Simulation summary

CoUPbBaO6 (F-43m, no. 216); PBEsol+SOC (remark: doubtful: the cell and its end members may not have kept one structure); formation energy referenced to the Fm-3m phases of Ba2UCoO6 and Pb2UCoO6: -0.540 meV per atom